Computed values

Formula, Space group, Method, La 5d projected DOS at the Fermi level (states/eV per La atom), La 4f projected DOS at the Fermi level (states/eV per La atom), Zr 4d projected DOS at the Fermi level (states/eV per Zr atom), Ti 3d projected DOS at the Fermi level (states/eV per Ti atom), Ir 5d projected DOS at the Fermi level (states/eV per Ir atom)
La₂ZrTiIr₂, Ibam, r2SCAN meta-GGA, 1.21, 0.11, 0.90, 1.04, 0.29